Calculated properties

crystal & symmetry & system & functional & remark & result \\
\hline
cubic Y$_{2}$O$_{3}$ & Ia$\bar{3}$ & Mn at the Y position, Y sublattice position coordinated by 6 O atoms, mean separation 2.28 Å, total spin magnetization 3 μB (charge state +1), 4 μB (charge state 0) & DD-r²SCAN + one-dimensional multiphonon theory with HSE06 coupling & the carrier changes its orbital on the way; the host also self-traps holes; such values missed their lab check badly, and real capture can be far faster & hole capture cross-section σp at room temperature via direct multiphonon emission, defect charge q = 0 before capture 4.4e-18 cm² \\
alpha-alumina & - & As_Al center, net magnetization 1 μB (q = -3), 0 μB (q = -4), metastable geometry for q = -3 & HSE06 + one-dimensional multiphonon theory & one charge is never the lowest (negative U); an unsure charge correction; the carrier changes its orbital on the way; other routes probably dominate; the repulsion is overstated; such values missed their lab check badly, and real capture can be far faster & electron capture cross section by direct multiphonon emission at room temperature for the defect in charge state -3 1.3e-23 cm²; electron capture cross section by direct multiphonon emission at 450 K for the defect in charge state -3 9.5e-23 cm²; Cn (300 K, direct multiphonon capture, defect charge q = -3 before capture) 2.4e-16 cm³/s; Ea of the electron capture cross section around 300 K, defect initially in charge state -3 0.14 eV \\